Simulation summary

Q: What does r2SCAN give for moly disilicide (MoSi2) [#139] (C11b structure, under a constant hydrostatic pressure of 4 GPa, in tension along [100], other stresses relaxed, stress and strain counted from the hydrostatic state) (remark: past the first instability in r2SCAN)?
A: The volume strain εV in tension at ε = 15% is 9.2 %, the volume strain εV in tension at ε = 16.2% is 9.7 %, the volume strain εV in tension at ε = 17.5% is 9.7 % and the volume strain εV in tension at ε = 20% is 8.5 %.

Q: What does r2SCAN give for aluminium (Al) [#225] (in uniaxial strain normal to (110), lateral lattice held) (remark: past the first instability in r2SCAN)?
A: The volume strain εV in tension at ε = 36% is 36.0 %.

Task: estimate the r2SCAN result for calcium difluoride (CaF2) [#225] (fluorite-type structure, in tension along [100], other stresses relaxed).
Answer: volume strain εV in tension at ε = 1% 0.6 %, volume strain εV in tension at ε = 2.5% 1.4 %, volume strain εV in tension at ε = 5% 2.9 %, volume strain εV in tension at ε = 7.5% 4.4 % and volume strain εV in tension at ε = 10% 6.1 %

Q: What does r2SCAN give for elemental ruthenium (Ru) [#194] (in biaxial tension in (0001), equal strains in the plane, free along its normal)?
A: The change in volume when biaxially strained by 0.8% is 1.2 %, the change in volume when biaxially strained by 2% is 2.9 %, the change in volume when biaxially strained by 4% is 5.8 %, the change in volume when biaxially strained by 6% is 8.6 %, the change in volume when biaxially strained by 8% is 11.2 % and the change in volume when biaxially strained by 10% is 13.6 %.

Q: What does r2SCAN give for carbon (C) [#227] (in shear on (001) along [100], other stresses relaxed) (remark: past the first instability in r2SCAN)?
A: The shear-induced dilatation at 31.5% shear strain is 9.4 %, the shear-induced dilatation at 35% shear strain is 12.0 %, the shear-induced dilatation at 38.5% shear strain is 15.0 % and the shear-induced dilatation at 42% shear strain is 19.6 %.

Task: estimate the r2SCAN result for hafnium dioxide (HfO2) [#14] (baddeleyite structure, axes a < b < c, β = 100°, in shear on (110) along [001], other stresses relaxed).
Answer: shear-induced dilatation at 13.6% shear strain 0.3 %

Task: estimate the r2SCAN result for metallic rhodium (Rh) [#225] (in biaxial tension in (100), equal strains in the plane, free along its normal) (remark: run without spin, though a magnetic state lies lower at the highest stress).
Answer: change in volume when biaxially strained by 0.8% 0.9 %, change in volume when biaxially strained by 2% 2.2 %, change in volume when biaxially strained by 4% 4.4 % and change in volume when biaxially strained by 6% 6.4 %

Q: What does r2SCAN give for cerium(IV) oxide (CeO2) [#225] (fluorite-type structure, in shear on (111) along [11-2], other stresses relaxed)?
A: The shear-induced dilatation at 1.4% shear strain is 0.0 %, the shear-induced dilatation at 3.5% shear strain is 0.1 %, the shear-induced dilatation at 7% shear strain is 0.3 %, the shear-induced dilatation at 10.5% shear strain is 0.7 %, the shear-induced dilatation at 14% shear strain is 1.2 % and the shear-induced dilatation at 17.5% shear strain is 1.9 %.

Q: What does r2SCAN give for ordered S-for-As substitution (1 per 8 As sites) in gallium monoarsenide (GaAs) [#216] (neutral Ga8As7S cell of symmetry F-43m, in tension along [111], other stresses relaxed)?
A: The volume strain εV in tension at ε = 1% is 0.5 %, the volume strain εV in tension at ε = 2.5% is 1.3 %, the volume strain εV in tension at ε = 5% is 2.7 %, the volume strain εV in tension at ε = 7.5% is 4.4 %, the volume strain εV in tension at ε = 10% is 6.2 % and the volume strain εV in tension at ε = 11.2% is 7.1 %.

Q: What does r2SCAN give for ordered Al-for-Ga substitution (1 per 2 Ga sites) in gallium mononitride (GaN) [#186] (wurtzite structure, neutral GaAlN2 cell of symmetry P3m1, Al fills whole (0001) planes, in tension along [0001], other stresses relaxed)?
A: The volume strain εV in tension at ε = 15% is 12.3 %, the volume strain εV in tension at ε = 16.2% is 13.6 % and the volume strain εV in tension at ε = 17.5% is 15.2 %.

Q: What does r2SCAN give for ordered O-for-Si substitution (1 per 16 Si sites) in elemental silicon (Si) [#227] (neutral Si15O cell of symmetry Imm2, in shear on (111) along [11-2], other stresses relaxed) (remark: the cell distorts with no load, and only one orientation of that was followed)?
A: The shear-induced dilatation at 1.4% shear strain is 0.0 %, the shear-induced dilatation at 3.5% shear strain is 0.0 %, the shear-induced dilatation at 7% shear strain is 0.0 %, the shear-induced dilatation at 10.5% shear strain is -0.2 %, the shear-induced dilatation at 14% shear strain is -0.5 % and the shear-induced dilatation at 17.5% shear strain is -0.8 %.

Q: What does r2SCAN give for indium monophosphide (InP) [#216] (in biaxial tension in (100), equal strains in the plane, free along its normal)?
A: The change in volume when biaxially strained by 12% is 6.9 %, the change in volume when biaxially strained by 14% is 7.2 %, the change in volume when biaxially strained by 16% is 7.5 %, the change in volume when biaxially strained by 18% is 7.2 %, the change in volume when biaxially strained by 20% is 5.7 % and the change in volume when biaxially strained by 22% is 3.3 %.

Task: estimate the r2SCAN result for Pd [Fm-3m] (in tension along [110], other stresses relaxed) (remark: a lower, probably false magnetic state was set aside; run without spin, though a magnetic state lies lower at the highest stress).
Answer: volume strain εV in tension at ε = 1% 0.2 %, volume strain εV in tension at ε = 2.5% 0.5 %, volume strain εV in tension at ε = 3.8% 0.6 %, volume strain εV in tension at ε = 4.4% 0.7 %, volume strain εV in tension at ε = 5% 0.7 % and volume strain εV in tension at ε = 7.5% 1.0 %

Task: estimate the r2SCAN result for tantalum(III) nitride (TaN) [#187] (WC-type structure, in shear on (10-11) along [-12-10], other stresses relaxed).
Answer: shear-induced dilatation at 1.4% shear strain 0.0 %, shear-induced dilatation at 3.5% shear strain 0.1 %, shear-induced dilatation at 7% shear strain 0.3 %, shear-induced dilatation at 10.5% shear strain 0.7 %, shear-induced dilatation at 14% shear strain 1.3 % and shear-induced dilatation at 17.5% shear strain 2.2 %

Task: estimate the r2SCAN result for Al2O3 [R-3c] (corundum-type structure, in shear on (01-12) along [0-111], other stresses relaxed).
Answer: shear-induced dilatation at 1.4% shear strain 0.0 %, shear-induced dilatation at 3.5% shear strain 0.1 %, shear-induced dilatation at 7% shear strain 0.3 %, shear-induced dilatation at 10.5% shear strain 0.5 %, shear-induced dilatation at 14% shear strain 1.0 % and shear-induced dilatation at 17.5% shear strain 2.0 %

Task: estimate the r2SCAN result for NiSi [Pnma] (MnP-type structure, axes b < a < c, in compression along [100], other stresses relaxed).
Answer: dilatation ΔV/V0 at an applied compressive strain of 0.8% -0.3 %, dilatation ΔV/V0 at an applied compressive strain of 2% -0.7 %, dilatation ΔV/V0 at an applied compressive strain of 4% -1.3 %, dilatation ΔV/V0 at an applied compressive strain of 6% -2.1 %, dilatation ΔV/V0 at an applied compressive strain of 8% -2.9 % and dilatation ΔV/V0 at an applied compressive strain of 10% -3.5 %

Q: What does r2SCAN give for aluminium nitride (AlN) [#186] (wurtzite structure, under a constant hydrostatic tension of 2 GPa, in shear on (0001) along [1-100], other stresses relaxed, stress and strain counted from the hydrostatic state)?
A: The shear-induced dilatation at 1.4% shear strain is 0.0 %, the shear-induced dilatation at 3.5% shear strain is 0.0 %, the shear-induced dilatation at 7% shear strain is 0.0 %, the shear-induced dilatation at 10.5% shear strain is -0.1 %, the shear-induced dilatation at 14% shear strain is -0.3 % and the shear-induced dilatation at 17.5% shear strain is -0.5 %.

Q: What does r2SCAN give for an ordered alloy with Si on 1 of 2 Ge sites in Ge [Fd-3m] (neutral GeSi cell of symmetry F-43m, in shear on (111) along [11-2], other stresses relaxed)?
A: The shear-induced dilatation at 1.4% shear strain is 0.0 %, the shear-induced dilatation at 3.5% shear strain is 0.0 %, the shear-induced dilatation at 7% shear strain is 0.0 %, the shear-induced dilatation at 10.5% shear strain is -0.1 %, the shear-induced dilatation at 14% shear strain is -0.4 % and the shear-induced dilatation at 17.5% shear strain is -0.7 %.

Q: What does r2SCAN give for tungsten silicide (WSi2) [#139] (C11b structure, in shear on (001) along [100], other stresses relaxed)?
A: The shear-induced dilatation at 21% shear strain is 3.2 %.

Task: estimate the r2SCAN result for wolfram (W) [#229] (in compression along [111], other stresses relaxed) (remark: past the first instability in r2SCAN).
Answer: dilatation ΔV/V0 at an applied compressive strain of 30% -11.1 %

Q: What does r2SCAN give for LiNbO3 [R3c] (LiNbO3-type structure, in tension along [2-1-10], other stresses relaxed)?
A: The volume strain εV in tension at ε = 1% is 0.6 %, the volume strain εV in tension at ε = 2.5% is 1.5 %, the volume strain εV in tension at ε = 5% is 3.2 %, the volume strain εV in tension at ε = 6.2% is 4.1 %, the volume strain εV in tension at ε = 7.5% is 5.0 % and the volume strain εV in tension at ε = 8.1% is 5.7 %.

Q: What does r2SCAN give for titanium(III) nitride (TiN) [#225] (in hydrostatic tension) (remark: run without spin, though a magnetic state lies lower at the highest stress)?
A: The relative volume change at 0.8% mean linear strain is 2.4 %, the relative volume change at 2% mean linear strain is 6.1 % and the relative volume change at 4% mean linear strain is 12.5 %.

Q: What does r2SCAN give for ruthenium monosilicide (RuSi) [#221] (in tension along [110], other stresses relaxed) (remark: past the first instability in r2SCAN)?
A: The volume strain εV in tension at ε = 22.5% is 13.4 %, the volume strain εV in tension at ε = 25% is 15.2 %, the volume strain εV in tension at ε = 27.5% is 17.1 % and the volume strain εV in tension at ε = 30% is 19.0 %.

Q: What does r2SCAN give for SiC [P63mc] (4H polytype, in tension along [2-1-13], other stresses relaxed)?
A: The volume strain εV in tension at ε = 1% is 0.8 %, the volume strain εV in tension at ε = 2.5% is 2.0 %, the volume strain εV in tension at ε = 5% is 4.0 %, the volume strain εV in tension at ε = 7.5% is 6.0 %, the volume strain εV in tension at ε = 10% is 8.0 % and the volume strain εV in tension at ε = 12.5% is 10.1 %.